Crystal	Symmetry	System	Theory	E_vac − EF [eV]
Ce4Tm11S22(001) surface	C2/m	half a layer of S termination above S and 2 S	r2SCAN meta-GGA	4.41
Cr3PtN(101) surface	P-4m2	0.5 Cr (out of 2 Cr) termination above CrPtN	r2SCAN meta-GGA	3.86
SrMnRhGe2	I-4m2	(001) surface, ending in Ge over MnRh	r2SCAN meta-GGA	4.76
monoclinic Cr3Se4(20-1) surface	-	Se termination above Cr	r2SCAN meta-GGA	4.74
CaAuP	P63/mmc	(0001) surface, ending in half a plane of Ca over AuP	r2SCAN meta-GGA	1.73
PrFeGe3(101) surface	I4mm	Ge termination above Ge and Fe	r2SCAN meta-GGA	4.84
SrPtAs(10-12) surface	P6_3/mmc	PtAs termination above 2 Sr	r2SCAN meta-GGA	3.74
CaPt5	P6/mmm	(10-11) surface, ending in half a plane of Pt over CaPt2	r2SCAN meta-GGA	4.56
half-Heusler YPdBi	F-43m	(111) surface, ending in Y over Pd	r2SCAN meta-GGA	3.19
ZnMnScS4(001) surface	Imma	Zn termination above 2 S	r2SCAN meta-GGA	5.62
Mg2NiCu3(01-12) surface	R-3m	half a layer of Mg termination above 2 Cu	r2SCAN meta-GGA	3.93
SrAg5(10-11) surface	P6/mmm	SrAg2 termination above Ag	r2SCAN meta-GGA	3.01
CeCo2Si2(001) surface	I4/mmm	Ce termination above Si	r2SCAN meta-GGA	2.36
Ti13S24(113) surface	P-1	TiS3 (out of Ti6S12) termination above Ti6S10 (out of Ti7S12) and Ti6S12	r2SCAN meta-GGA	5.36
Sr2Ni3CuSi2	P3m1	(0001) surface, ending in half a plane of Sr over Ni	r2SCAN meta-GGA	2.38
ZrV2Ga4	I4/mmm	(110) surface, ending in ZrGa2 over Ga	r2SCAN meta-GGA	3.95
MnNb3Se6(10-11) surface	P6_322	Se termination above Nb and Se	r2SCAN meta-GGA	4.56
inverse perovskite Sc3InC(111) surface	-	half a layer of C termination above Sc3In	r2SCAN meta-GGA	4.31
Ru4Al3B2(210) surface	P4/mmm	Ru termination above Al	r2SCAN meta-GGA	4.27
Zr8Si	I4/mmm	(101) surface, ending in half a plane of Zr2Si over 3 Zr	r2SCAN meta-GGA	3.76
Ti6Mn5Si(001) surface	Pmmn	Mn termination above Ti2Si	r2SCAN meta-GGA	4.19
Ni2RhTe6	P-31m	(0001) surface, ending in 3 Te over Ni2Rh	r2SCAN+rVV10	4.78
Sc4C5(010) surface	Pbam	Sc termination above C and Sc	r2SCAN meta-GGA	3.24
V2Al5Ge5	Cmcm	(021) surface, ending in half a plane of Ge over Al	r2SCAN meta-GGA	4.62